First-principles data

monoclinic Cd5HgS3TeSe2 (space group No. 6) | Stillinger-Weber (force field) | vt (polycrystal) 2.280 km s⁻¹ | Debye temperature (elastic) 251.2 K
CrGeTe2 (space group Pnnm), (100) surface, 6.8 Å film | DFT-LDA (remark: doubtful: it includes the strain energy of another functional's geometry) | surface energy 0.59 J/m^2
tetragonal Cu3Ni5 (space group No. 139), Mn incorporated on the Cu sublattice (next to 4 Cu and 8 Ni), Mn doping level: 16.7% | WC | M_tot per cell 7.751 Bohr magnetons | maximum spin magnetic moment on a single atom 3.227 Bohr magnetons
orthorhombic BeZn2Te3 (space group No. 44) | HSE | computed band-gap energy 2.75 eV
monoclinic Ga2Al3As3Sb2 (space group No. 8), (010) facet, 4.2 Å thin film | GGA-PBE | electron affinity 3.72 eV
rhombohedral Ca2N (calcium subnitride) (space group No. 166), (11-20) facet, 8.9 Å thin film | r2SCAN+rVV10 | computed band-gap energy 0.00 eV
orthorhombic Ge5Si (space group No. 44) | HSE06@PBE | computed lowest direct bandgap 1.134 eV
PdNiSi (space group Cm) | GGA-PBE | average DOS within approximately ±0.4 eV of the Fermi level 0.266 states/eV per atom
3C-SiC (space group F-43m), (110) surface, 4.6 Å film, hydrogen-capped | optB88-vdW | ionization potential (IP) 5.49 eV
orthorhombic SrHfO3 (strontium hafnium oxide) (space group No. 62) | GGA-PBEsol | atomic volume 13.4 Å3/atom
tetragonal TiWRu2 (space group No. 123), (110) facet, 6.3 Å thin film | GGA-PBEsol | avg. NN distance rNN 2.596 angstrom | vertical distance between the film's topmost and bottommost nuclei 4.499 angstrom | closest atom–atom distance 2.546 angstrom
trigonal MoReS3Te (space group No. 156), Sb incorporated on the Te sublattice, site fraction 1/4 | PBE+D3(BJ) | average DOS within approximately ±0.4 eV of the Fermi level 0.277 states/eV per atom
monoclinic Ga2Al3 (space group No. 12), Li incorporated on the Ga sublattice, site fraction 1/12 | SevenNet-0 (machine-learned potential) | substitution energy E_sub -0.47 eV
rhombohedral NaAlSSe (space group No. 160) | GGA-PBE | computed band-gap energy 1.78 eV
delta′-LiAl3 (space group Pm-3m), (111) surface, 16.3 Å film | GGA-PBE | surface energy 0.81 J/m^2
rhombohedral InGaAl2O6 (space group No. 146), neutral vacant Ga site, vs. pure elements, 40 atoms/cell | MACE-MPA-0+D3(BJ) (machine-learned potential) | formation enthalpy 8.81 eV